amorphous SiO2 with 4.1 OH per nm², reaction [C2H3O2]* + Mo(MeCp)(CO)2(NO) → [C2H3O2]Mo(MeCp)(CO)(NO)* + CO (Mo(MeCp)(CO)2(NO) = dicarbonyl(methylcyclopentadienyl)(nitrosyl)molybdenum) at a full inhibitor layer of acetic acid (bound by AcOH + OH* → C2H3O2* + H2O; 3.4 per nm²), less one molecule per cell,, 1.45 nm² cell, gas at 10 Pa | transition-state theory on optB88-vdW//r2SCAN+rVV10 (remark: not checked against measurements; from a constrained structure, not a true saddle; one patch of a glass that a learned potential made; the separated products may be too high; the slab has a lower form; with estimated vibrations) | lg(r_net / s⁻¹) per site, competing pathways excluded, T = 150 °C: -9.3 | lg(r_net / s⁻¹) per site, competing pathways excluded, T = 250 °C: -7.8 | lg(r_net / s⁻¹) per site, competing pathways excluded, T = 350 °C: -6.7
bare Ru(0001), (tert-butylimido)tris(dimethylamido)tantalum adsorbed on a full inhibitor layer of butanethiol (bound by BuSH → C4H9S* + ½ H2; 5.7 per nm²), less one molecule per cell,, 1.57 nm² cell | r2SCAN+rVV10 (remark: not checked against measurements) | adsorption energy of the intact molecule, negative when bound: -0.78 eV
bare copper(111), (1-ethyl-1,4-cyclohexadiene)(ethylbenzene)ruthenium adsorbed on a full inhibitor layer of 3-hexyne (bound by hexyne → C6H9* + ½ H2; 2.7 per nm²), 1.48 nm² supercell, gas pressure 10 Pa | transition-state theory on optB88-vdW//r2SCAN+rVV10 (remark: not checked against measurements; with estimated vibrations) | common logarithm of the fraction of sites occupied by the intact molecule at equilibrium at 250 °C, disregarding reactions: -7.6
hydroxylated monoclinic HfO2(-111) surface with 2.3 terminal and 2.3 bridging OH groups per nm², MoCl5 adsorbed, 1.31 nm² supercell, gas pressure 10 Pa | transition-state theory on optB88-vdW//r2SCAN+rVV10 (remark: not checked against measurements; includes a rearrangement of the surface) | common logarithm of the fraction of sites occupied by the intact molecule at equilibrium at 250 °C, disregarding reactions: 0.0
bare TiN(100), reaction [C2H5S]* + MoCl5 → Cl* + [C2H5S]MoCl4* at a full inhibitor layer of diethyl disulfide (bound by Et2S2 → 2 C2H5S*; 2.8 per nm²), less one molecule per cell,, 1.78 nm² cell, gas at 10 Pa | transition-state theory on r2SCAN+rVV10 (remark: not checked against measurements; from a constrained structure, not a true saddle; in the adsorbed product the ligand only bridges to the surface; the adsorbed precursor is ionized, so this holds only at about one per cell; with estimated vibrations) | lg(r_net / s⁻¹) per site, competing pathways excluded, T = 250 °C: 4.1 | lg(r_net / s⁻¹) per site, competing pathways excluded, T = 400 °C: 4.1 | lg(r_net / s⁻¹) per site, competing pathways excluded, T = 550 °C: 4.0
bare tungsten(110), reaction SiH2(NEt2)2 → SiH(NEt2)2* + H* (SiH2(NEt2)2 = bis(diethylamino)silane) at a full inhibitor layer of aniline (bound by aniline → C6H6N* + ½ H2; 2.7 per nm²), less one molecule per cell,, supercell area of 1.48 nm² | r2SCAN+rVV10 (remark: an unconfirmed saddle) | Bader net atomic charge of the reacting W at the saddle point: 0.17 e | Bader net atomic charge of the reacting Si at the saddle point: 1.81 e | Bader net atomic charge of the reacting H at the saddle point: -0.38 e
amorphous Si3N4 with surface densities of 4.3 NH2 and 4.3 NH per nm², reaction [C9H21NO3Si]H* + HfCl4 → [C9H21NO3Si]HfCl3* + HCl at a full inhibitor layer of (3-aminopropyl)triethoxysilane (bound by APTES → SiC9H22NO3* + H*; 1.7 per nm²), 1.16 nm² supercell, gas pressure 10 Pa | transition-state theory on rev-vdW-DF2//r2SCAN+rVV10 (remark: not checked against measurements; from a constrained structure, not a true saddle; its edge-sharing tetrahedra may be unusually reactive; one patch of a glass that a learned potential made; the products lie above the transition state; the reference layer relaxed to a lower form; the slab has a lower form; with estimated vibrations) | log10[k(250 °C)/s⁻¹] for the adsorbed precursor state reacting: -2.4
amorphous Al2O3 surface with an OH density of 7.2 nm⁻², MoF6 adsorbed on a full inhibitor layer of acetic acid (bound by AcOH + OH* → C2H3O2* + H2O; 5.4 per nm²), 1.11 nm² supercell, gas pressure 10 Pa | transition-state theory on r2SCAN+rVV10 (remark: not checked against measurements; one patch of a glass that a learned potential made; the inhibitors move aside, over an unknown barrier; the reference layer relaxed to a lower form; the slab has a lower form; with estimated vibrations) | common logarithm of the fraction of sites occupied by the intact molecule at equilibrium at 400 °C, disregarding reactions: -9.2